Simulation summary

Crystal	Symmetry	Case	Theory	Remark	Result
gamma-Ba4Ta2O9	#176	Li at an interstitial site	DFT-r2SCAN	-	interstitial lithium binding energy -1.15 eV; insertion voltage V_ins (one Li atom added) -1.15 V
HfZr4N5	#87	Li at an interstitial site	DFT-r2SCAN	-	interstitial lithium binding energy -4.28 eV; insertion voltage V_ins (one Li atom added) -4.28 V; ΔV on adding one Li atom 7.7 Å^3; net cell magnetic moment change ΔM for one added Li atom 0.00 Bohr magnetons
hexagonal GdInO3	-	Li at an interstitial site	DFT-r2SCAN	may include the filling of a band	interstitial lithium binding energy -0.06 eV; insertion voltage V_ins (one Li atom added) -0.06 V
GdScO2	#166	Li at an interstitial site	DFT-r2SCAN	-	interstitial lithium binding energy -0.77 eV; insertion voltage V_ins (one Li atom added) -0.77 V; ΔV on adding one Li atom 4.7 Å^3; net cell magnetic moment change ΔM for one added Li atom 1 Bohr magnetons
HfZr5C4	#12	Li at an interstitial site	DFT-r2SCAN	-	interstitial lithium binding energy -2.80 eV; insertion voltage V_ins (one Li atom added) -2.80 V; ΔV on adding one Li atom 11.2 Å^3; net cell magnetic moment change ΔM for one added Li atom 0.69 Bohr magnetons